DFT results

HfCu3S4 (P-43m) by HSEsol => computed band-gap energy 0.00 eV
BeZnSe2 (Pna21), at 3 GPa by B1WC => computed band-gap energy 3.75 eV